DFT results

Within DFT (r2SCAN), the (101) face of NiSc (Cmcm) (treated as non-magnetic) is found to have a workfunction of 3.43 eV.
Within DFT (r2SCAN), the (210) face of MoV (Pm3̄m) is found to have a workfunction of 4.13 eV.
The (110) surface of MnCoB2 (Amm2) was studied in DFT (r2SCAN), where its workfunction equals 5.06 eV.
The (110) face of NiTb₄Li (F4̄3m) (treated as non-magnetic) was studied in DFT (r2SCAN), where its workfunction equals 2.96 eV.
Within DFT (r2SCAN), the (100) surface of AuSbTe (Pnma) is found to have a workfunction of 4.42 eV.
Within DFT (r2SCAN), the (310) face of Au₄Ag (I4/m) is found to have a workfunction of 4.86 eV.
The (011) face of W₇Hf (C2/m) was studied in DFT (r2SCAN), where its workfunction equals 4.72 eV.
Within DFT (LDA), the (101̄0) face of Rh₅La₆ (P3̄1m) is found to have a workfunction of 2.80 eV.
Within DFT (r2SCAN), the (0001) face of SnIn₂N₂ (P6₃/mmc) is found to have a workfunction of 3.31 eV.
Within DFT (r2SCAN), the (001) face of WTi₄Ge₅Sb₅ (P4/n) is found to have a workfunction of 4.81 eV.
Within DFT (r2SCAN), the (110) face of CoSeS (P2₁3) is found to have a workfunction of 5.40 eV.
The (112) face of ordered HfRu₂Sn₀.₅Ge₀.₅ (P4/mmm) was studied in DFT (r2SCAN), where its workfunction equals 4.25 eV.